First-principles data

Task: estimate the r2SCAN+SOC result for the (100) facet of tetragonal SrMgPt2Zn intermetallic in I-4m2 (film 4.2 angstroms in thickness) (remark: doubtful: it includes the strain energy of another functional's geometry).
Answer: surface energy 1.04 J m⁻²

Q: What does GGA-PBEsol give for Cd(Hg) in cubic Ca2HgSn intermetallic in Fm-3m (1 in every 8 substituted)?
A: The ΔE_sub is 0.50 eV.